## wurtzite GaN in P63mc, Ca on Ga's site next to F on N's site, charge -1, atom: F with 2 Ga at 1.88 to 2.11 Å and 1 Ca at 2.14 Å, part of the defect
r2SCAN ΔSCF results
remark: such values missed their lab check, which had only other elements
F 1s BE shift referenced to the fluorine-on-nitrogen defect with charge +2: -2.38 eV
initial-state F 1s binding-energy shift with respect to the F_N defect with charge +2: -2.76 eV
core-hole screening contribution to the F 1s binding-energy shift with respect to substitutional F_N with charge +2: 0.38 eV

## α-cristobalite SiO2(101) with a single-silanol density of 4.9 nm⁻², reaction O-SiH3* + O → O-SiH2* + OH (hydrogen abstraction by a radical; following O-H* + SiH3(NiPr2) → O-SiH3* + HNiPr2; the grafted Si is bonded to one O of the surface), calculated in a cell of 1.63 square nanometers
RPBE//r2SCAN+rVV10 results
remark: not checked against measurements
E(separated products) − E(separated reactants): -0.72 eV
reaction energy ΔE from non-interacting reactants to adsorbed products, desorption not included: -0.98 eV
energy cost of releasing the product molecule from the surface into the gas phase: 0.25 eV

## Si0.5Ge0.5(100), with OH on each dimer's Si and H on its Ge, on alternate sides of the row, band of the Si-O stretch of OH bonded to Si (mixed with the bend of OH bonded to Si; motion of the slab's own bonds; the higher in wavenumber of 2 such; one mode per cell) at the reacting site before the step O-H* + Hf(NMe2)4 → O-Hf(NMe2)3* + HNMe2, 1.2 nm² cell
DFT (PBEsol) results
remark: not checked against measurements; one random arrangement of the alloy
IR intensity per cell from the dynamic dipole normal to the surface: 0.0 km/mol

## amorphous Ga-Zn mixed oxide with a molar Ga-to-Zn ratio of 5:1, O atom (of a hydroxyl; neighbours Ga at 2.03 Å (which has 5 O), Zn at 2.09 Å (5 O), Ga at 2.10 Å (4 O); H at 1.009 Å; 1.01 Å from the defect) at interstitial H (charge -1; as a hydroxyl; nearest metals Ga at 2.3 Å, Ga at 2.4 Å, Ga at 2.4 Å, Zn at 2.7 Å and Ga at 3.1 Å)
LAK ΔSCF on r2SCAN geometries results
remark: a learned potential made the glass; metals trap two of the electrons; includes a lasting rearrangement of the glass; without the cell's charged background, about 0.2 eV higher per unit of positive charge
O 1s chemical shift in binding energy, referenced to the average of all O sites in the defect-free film: 0.86 eV

## GaAs, C–vacancy complex (C(As)–V(As)), charge +1, spin 1/2, about Cs symmetry, nucleus: As with 4 Ga at 2.45 to 2.48 Å, 2.45 Å from the atom with the most spin, mean of 2 alike
HSE06 hybrid DFT results
remark: this charge is never the stable one
⁷⁵As nuclear quadrupole coupling constant: 27.2 MHz
quadrupolar asymmetry parameter η_Q: 0.47
N↑ − N↓ in the atom's Voronoi cell: 0.031 electrons
s-orbital spin population in the atom's PAW sphere: 0.001 electrons
PAW-sphere p spin population of the atom: 0.011 electrons
integrated d spin density inside the atomic PAW sphere: 0.001 electrons

## perovskite-phase SrTiO3 with Ba occupying 1 of the Sr sites and Zr occupying 1 of the Ti sites in 8 formula units, one quasi-random cell, stress-free, space group R3, pseudocubic axes a ≤ b ≤ c
r2SCAN+rVV10 results
remark: not checked against measurements
a: 3.942 Å
lattice constant b: 3.942 Å
lattice parameter c: 3.942 Å
cell volume per formula unit: 61.24 Å³
mean bridging-anion bond angle between neighbouring octahedra: 169.1 degrees

## amorphous In-Ga-Zn oxide (In:Ga:Zn = 2:3:1), O atom (bonded to 4 In; 3.44 Å from the defect) at an O vacancy (charge +2; the missing O was bonded to 4 In; nearest metals In at 2.0 Å, In at 2.3 Å, In at 2.3 Å, In at 2.4 Å and Ga at 3.8 Å)
LAK on r2SCAN geometries results
remark: such values missed their lab check; a learned potential made the glass; includes a lasting rearrangement of the glass
NQCC C_Q for ¹⁷O: 2.85 MHz

## unmodified MgO (100) surface, ordered monolayer of the phosphonic acid C12H27O3P (R-PO(OH)2 → RPO3H* + H*, R = dodecyl, H* on a surface anion), 3.25 × 10¹⁴ molecules/cm², 2 per cell
rev-vdW-DF2 results
n(gauche) for the tail bonds: 0 per cell
avg. no. of bonds to substrate: 2 per molecule
average distance from the adsorbate's O to the surface Mg atoms it is bonded to: 2.04 Å

## aqueous cleavage of the Ti-N bond of Ti(OH)3-NHTi(OH)3 (a cluster model of the oxidised surface of a nitride of Ti) by acetic acid, pathway with the entering group first bound to the metal, at 1 M etchant with 3 more explicit waters
r2SCAN-D4/SMD//B3LYP-D4 results
remark: this method missed its lab check; includes the metal's uptake of water; the metal may hold too few waters; forms with a further bridge, which can be much lower, were left out
Gibbs energy change ΔG for forming the prereaction complex from the separated reactants at 25 °C: -44.4 kJ mol⁻¹
activation free energy from the separated reactants to the first transition state (Ti–O bond formation) at 25 °C: -24.6 kJ mol⁻¹
Gibbs free energy change from the separated reactants to the bond-intact intermediate bearing a new non-water ligand on the metal center at 25 °C: -44.0 kJ mol⁻¹
ΔG(separated reactants → product complex) at 25 °C: -103.6 kJ mol⁻¹

## the reaction NH3* + F* → NH2* + HF* on Si-terminated ZrSi2(021) (axes c < a < b)
rev-vdW-DF2 results
r(N···H) of the scissile bond in the transition structure: 1.73 Å
hydrogen-fluorine distance in the activated complex (bond being formed): 0.99 Å
imaginary frequency of the transition state (magnitude, rigid slab): 104 cm^-1
net charge on the adsorbate at the saddle point (Bader partitioning): -0.82 e
zero-point energy correction to the forward activation energy: -0.08 eV

## InN(11-20) clean surface, reaction H2O(g) → OH* + H* (dissociative adsorption; OH goes to the In atom and H to the N atom) at two bonded surface atoms (bare In and bare N), cell cross-section 1.40 nm² parallel to the surface
transition-state theory on r2SCAN+rVV10 results
remark: this method missed its lab check on barriers; a higher saddle may lie on the way
log10(k/s⁻¹) from the adsorbed state at 400 °C: 7.1
log10(k/s⁻¹) from the adsorbed state at 550 °C: 8.3
log10(k/s⁻¹) from the adsorbed state at 700 °C: 9.1

## vapor-phase conversion of Mo(C6H6)(CO)2 into MoH(C6H6)(OH)(CO)2 via H2O oxidative addition
ωB97M-V//ωB97X-D3(BJ) results
Eckart tunnelling factor κ at 100 °C for the highest TS: 2.7
Eckart tunnelling factor κ at 200 °C for the highest TS: 1.8
Eckart tunnelling factor κ at 300 °C for the highest TS: 1.5
Eckart tunnelling factor κ at 400 °C for the highest TS: 1.3

## InGaZnO4 (R3m) with Mn on 11.1% of the Ga sites (1.4×10²¹ cm⁻³), crystal with Ga and Zn in separate layers, periodic array of neutral dopants, at the undoped r2SCAN lattice, no spin-orbit coupling
HSE06 on r2SCAN geometries results
remark: not checked against measurements
Mn share of the CB edge: 1.1 %
exchange splitting of the conduction band minimum (minority minus majority spin): 0.026 eV

## ligand-exchange equilibrium [Cu(H2O)6]²⁺ + C6H18N4 ⇌ [Cu(C6H18N4)(H2O)]²⁺ + 5 H2O in water, ligand, in any protonation state: triethylenetetramine
ωB97M-V/SMD//B3LYP-D4 with no outer waters results
remark: this method missed its lab check; the method's mean absolute error on like measurements is 9.3 log units
common logarithm of the equilibrium binding constant at 25 °C: 36.9
standard Gibbs energy of reaction (Δ_rG°) at 25 °C: -210.9 kJ mol⁻¹

## wurtzite GaN co-doped with Li (4.17% of cation sites) and Ta (4.17% of cation sites), zero stress, single Ga44Li2Ta2N48 SQS, homogeneous polarization switching via the nonpolar h-BN-like phase
HSE06 on r2SCAN+rVV10 geometries results
calculated electronic band gap (at the transition state): 2.56 eV

## SiF3I on Si-terminated Mo5Si3(110)
rev-vdW-DF2 results
remark: this method missed its lab check
adsorption energy, with more negative values meaning stronger binding: -0.38 eV
ΔE_f [HF(g)/SiH4(g)/HI(g)/H2(g) reference]: -4.80 eV